DFT results

[HSE06] ferroelectric lithium niobate, Ni_Nb: nearest-neighbour Ni–O distance, charge state +2 = 1.78 Å, Ni off-site displacement, q = +2 = 0.57 Å, nearest-neighbour Ni–O distance, charge state +1 = 1.82 Å, Ni off-site displacement, q = +1 = 0.59 Å, nearest-neighbour Ni–O distance, charge state -3 = 2.04 Å, Ni off-site displacement, q = -3 = 0.11 Å